| Compound | Case | Functional | Remark | TS bond length of the Ti–N bond that is cleaved [angstrom] | Minimum possible magnitude of the imaginary frequency at the saddle point [cm-1] |
|---|---|---|---|---|---|
| bare Pd(111) | reaction Ti(NMe2)4 → Ti(NMe2)3* + NMe2* (dissociative adsorption), 1.05 nm² cell | r²SCAN+rVV10 | crowded by its periodic images; r2SCAN+rVV10's magnetism here may be an artefact; the saddle may be that of another motion | 3.68 | 49 |